DFT-r2SCAN predicts that ErOsB2 [Pnma] has a density of states at the Fermi level with spin-orbit coupling of 0.31 per eV per atom.
DFT-r2SCAN predicts that hexagonal Cu6 Sb4 Sr1 [P-6] has a density of states at the Fermi level with spin-orbit coupling of 0.38 per eV per atom.
DFT-r2SCAN predicts that tetragonal Fe6 Si1 Sn1 [P4/mmm] has a density of states at the Fermi level with spin-orbit coupling of 0.60 per eV per atom.
DFT-r2SCAN gives Ti2Ir3Zn [P4/mmm] a density of states at the Fermi level with spin-orbit coupling of 0.62 per eV per atom and an atomisation energy per atom including spin-orbit effects of 5.76 eV atom⁻¹.
DFT-r2SCAN gives monoclinic Fe1 Ir5 [Cm] a density of states at the Fermi level with spin-orbit coupling of 0.91 per eV per atom and an atomisation energy per atom including spin-orbit effects of 6.13 eV atom⁻¹.
DFT-r2SCAN predicts that rhombohedral Ni1 Rh1 Sb2 Ti2 [R3m] has a density of states at the Fermi level with spin-orbit coupling of 0.61 per eV per atom.
DFT-r2SCAN predicts that orthorhombic Ba2 In4 Ir1 Rh1 [Amm2] has a density of states at the Fermi level with spin-orbit coupling of 0.46 per eV per atom.
DFT-r2SCAN predicts that rhombohedral Ir1 O3 Sr1 [R-3c] has a density of states at the Fermi level with spin-orbit coupling of 0.32 per eV per atom.
DFT-r2SCAN gives rhombohedral Os3 Si2 V2 [R3m] a density of states at the Fermi level with spin-orbit coupling of 0.06 per eV per atom and an atomisation energy per atom including spin-orbit effects of 6.42 eV atom⁻¹.
DFT-r2SCAN predicts that monoclinic Ce2 N6 Sr3 U1 [C2/m] has a density of states at the Fermi level with spin-orbit coupling of 0.66 per eV per atom.
DFT-r2SCAN predicts that triclinic Ag1 In6 Sn1 [P-1] has a density of states at the Fermi level with spin-orbit coupling of 0.41 per eV per atom.
r²SCAN+rVV10 gives LaPdSb [P63/mmc] a density of states at the Fermi level with spin-orbit coupling of 0.18 per eV per atom.
DFT-r2SCAN predicts that orthorhombic Au5 Li3 [Cmmm] has a density of states at the Fermi level with spin-orbit coupling of 0.23 per eV per atom.
DFT-r2SCAN gives Ti2CoPt2CuAl2 [P-4m2] a density of states at the Fermi level with spin-orbit coupling of 0.22 per eV per atom and an atomisation energy per atom including spin-orbit effects of 5.23 eV atom⁻¹.
DFT-r2SCAN predicts that tetragonal Pd14 Sc1 Ta1 [P4/mmm] has a density of states at the Fermi level with spin-orbit coupling of 0.89 per eV per atom.
DFT-r2SCAN gives trigonal Ca1 Ga1 O6 Te1 [P-31c] a density of states at the Fermi level with spin-orbit coupling of 0.67 per eV per atom.